Computed values

[PET-OMat-S (machine-learned potential)] Nb4Co3 (P6/mmm): G_H = 86.39 GPa, modulus of elasticity (Hill average) = 224.7 GPa, C11 = 327.2 GPa, C12 = 113.8 GPa, C13 = 109.3 GPa, C33 = 369.3 GPa
[MEAM (force field)] Pt5Ni7 (Pmmm): G_H = 76.21 GPa, modulus of elasticity (Hill average) = 205.3 GPa, energy relative to the P2 phase = 8.17 meV per atom, Poisson's ratio ν_H in the Hill approximation = 0.347, isotropic aggregate V_P = 4.642 km/s, transverse elastic wave velocity in the polycrystal = 2.249 km/s